Calculations on Cu deposited on Cu(111) by thermal ALD, precursor Cu(dmap)2, first co-reactant O3, second co-reactant H2 (doses: 10 Pa for 2 s then 100 Pa for 10 s then 100 Pa for 10 s, with 5 s purges, dmap: 1-dimethylamino-2-propoxide) with a mean-field microkinetic model on r2SCAN+rVV10//rev-vdW-DF2 (worse than guessing on published processes) (remark: this model missed its lab check; deposition by the precursor itself is probably false at low temperatures; the precursor already loosens a ligand as it lands; the model has no sink for the precursor's carbon, so any that stays limits growth; saturation is unsure, as dense layers rebuild the surface; unlimited, CVD-like growth from an endless supply of gas, with solid C favoured) yield a net Cu growth per cycle at 400 °C of 120000 atoms/nm².